Simulation summary

Formula	Space group	System	Functional	Remark	Interstitial Ar–vacancy binding energy without zero-point correction (positive = attractive) [eV]	Ar–vacancy binding energy (relative to interstitial Ar, positive for attraction, with r2SCAN ZPE correction) [eV]
Ru2Al3	I4/mmm	Ar trapped at a vacancy of Ru, Ar next to 9 Al and 5 Ru	PBEsol on rescaled r2SCAN geometries	not checked against measurements; the small cell strains the interstitial, raising its energy	4.88	4.90
TiC (titanium(IV) carbide)	Fm-3m, No. 225	Ar bound to the Ti vacancy, Ar with 5 Ti and 9 C neighbors, host C shifted to off-lattice positions	RPBE on rescaled r2SCAN geometries	not checked against measurements; the lowest interstitial has a host atom off its site, which may take a high barrier to reach; the lone vacancy reconstructs, with host C displaced off the lattice sites	3.74	3.75
RhAl (rhodium aluminide)	Pm-3m, No. 221	Ar bound to the Al vacancy, Ar coordinated by 8 Rh and 6 Al	PBEsol on rescaled r2SCAN geometries	not checked against measurements; the small cell strains the interstitial, raising its energy	6.96	6.97